Calculated properties

Task: estimate the rev-vdW-DF2 result for the reaction N2H4* → 2 NH2* on Ru(0001) precovered with 0.6 cymene per nm² (1.59 nm² cell, cymene: p-cymene) (remark: this method missed its lab check on clean surfaces' barriers; the clean surface's cell may differ in width).
Answer: change in apparent activation energy relative to the clean surface, both measured from the gas phase 0.27 eV

Task: estimate the r²SCAN+rVV10 result for the reaction [C6H6N]* + WCl5 → Cl* + [C6H6N]WCl4 at a full inhibitor layer of aniline (bound by aniline + OH* → C6H6N* + H2O; 4.5 per nm²), less one molecule per cell, on amorphous Al2O3 with 7.2 OH per nm² (1.11 nm² cell) (remark: not checked against measurements; one patch of a glass that a learned potential made; the slab has a lower form).
Answer: ETS relative to the separated reactants -0.16 eV, barrier height measured from the adsorbed state 0.52 eV and energy of the separated products relative to the separated reactants -0.50 eV

Q: What does PBE0-D3(BJ)//ωB97X-D3(BJ) give for dissociative electron attachment to gas-phase WO2Cl yielding Cl⁻ and WO2 (remark: not checked against measurements)?
A: The Eth (thermochemical, 0 K) is 1.37 eV.

Task: estimate the HSE06 on r²SCAN geometries result for an In atom (bonded to 4 O at 2.04 to 2.11 Å) in amorphous mixed oxide of indium, gallium and zinc in the atomic proportions 2:1:1 (undefected host, quenched structure no. 7) (remark: such values missed their lab check, which had only other elements; a learned potential made the glass; the sign means little, as η is near 1).
Answer: ¹¹⁵In nuclear quadrupole coupling constant (C_Q) 215 MHz

Q: What does RPBE give for the bcc Mo(110) / 9 atomic planes of O-terminated monoclinic MoO2(010) / bcc Mo(110) junction (bottom-up layer order, 12:3:12 surface meshes in the common cell, largest strain 2.8%, in-plane misorientation of close-packed rows 12° between layers 1 and 2 and 12° between layers 2 and 3) (remark: the same calculation in r2SCAN missed its lab check; an idealized interface; a layer is distorted or partly rebuilt; a lower structure may exist)?
A: The interfacial adhesion energy of the top Mo on MoO2 is 1.65 J m⁻².

Task: estimate the ωB97X-D3(BJ) result for gaseous InMeBr⁺ (singlet, cation of: bromo(methyl)indium).
Answer: distance between the indium and carbon atoms 2.085 Å, distance between the indium and bromine atoms 2.338 Å and angle subtended at In by Br and C 180 deg

Task: estimate the r²SCAN+rVV10 result for the band of the bend of CH bonded to two C and Hf (mixed with the bend of OH bonded to Si; the 5th highest in wavenumber of 6 such; 3 modes per cell) at the reacting site after the step O-Hf(C5H5)(NMe2)2* → O-HfH(C5H5)(NMe2)* + MeN=CH2 (earlier: HfCp(NMe2)3 binds at O-H and loses NMe2 as HNMe2) on α-cristobalite SiO2(101) surface with 4.9 single silanol groups per nm² (computational cell 1.6 nm² in area) (remark: such values missed their lab check in r2SCAN+rVV10; the product may have lower forms).
Answer: harmonic wavenumber of the lowest mode in the band 907 1/cm and max. harmonic freq. in the band 933 1/cm

Q: What does HSE06-D3(BJ)//r²SCAN+rVV10 with a CCSD(T) cluster correction give for the reaction Si3H8(g) → Si2H5* + SiH3* (dissociative adsorption) at two bonded surface atoms (bare Si and bare Si) on hydrogen-passivated silicon (110) surface outside the reaction site (slab model with a 1.25 nm² lateral cell) (remark: not checked against measurements)?
A: The reactant adsorption energy (negative if bound) is -0.65 eV and the reaction energy with the separated reactants as the zero of energy, to the product is -2.71 eV.

Task: estimate the r²SCAN+rVV10 result for TiO2:Y,Ta (rutile, 1 Y_Ti + 1 Ta_Ti in 8 f.u.) (most stable ordering identified (Cm), optimized at zero stress) (remark: not checked against measurements).
Answer: average bond length dav of Ti 1.943 Å, length of the shortest bond to any titanium atom 1.821 Å, ECoN(Ti) 5.5, maximum Ti displacement from the ideal position 0.28 Å, average bond length dav of Y 2.193 Å and length of the shortest bond to any yttrium atom 2.161 Å

Q: What does r²SCAN-D4//ωB97X-D3(BJ) give for the O⁺ + C + 2e⁻ channel in the electron ionization of gas-phase CO (remark: not checked against measurements)?
A: The Eth (thermochemical, 0 K) is 24.61 eV.

Task: estimate the binary-encounter-Bethe (BEB) theory on Hartree-Fock orbitals with an ωB97M-V threshold result for gaseous ZnCl(acac) (name: (acetylacetonato)chlorozinc) (remark: not checked against measurements).
Answer: peak electron-impact total ionization cross section (TICS) 18.4 Å² and incident electron energy at maximum ionization cross section 84 eV

Q: What does HSE06 give for substitutional Ga on the Zr site (GaZr) in triclinic HfO4Zr (P-1) (atomically ordered alloy) (remark: a further charge may be stable; not checked against measurements)?
A: The most positive stable charge is 1 e.